Simulation summary

Calculations on the step HCOOH* → CHOH* + O* on COD-precovered Ru(0001) (1.3 COD/nm²) (1.59 nm² cell, cod: 1,5-cyclooctadiene) with RPBE//rev-vdW-DF2 yield a transition-state energy relative to the adsorbed reactant of 0.85 eV.

With optB88-vdW//rev-vdW-DF2, we obtain for the reaction Ir(C2H4)2(acac)* → Ir(C2H4)(acac)* + C2H4* on Ir(111) precovered with 7.4 Si per nm² (1.61 nm² cell, acac: acetylacetonate) (remark: the same calculation in rev-vdW-DF2 missed its lab check on clean surfaces' barriers; the surface itself rearranges) a transition-state energy relative to the adsorbed reactant of 1.07 eV and a transition-state energy referenced to the vapour-phase reactant of -2.13 eV.

Calculations on the reaction CHCCHCHO* → CHCCHCO* + H* on Rh(100) with r2SCAN+rVV10//rev-vdW-DF2 (remark: the same calculation in rev-vdW-DF2 missed its lab check) yield a transition-state energy relative to the adsorbed reactant of 0.75 eV.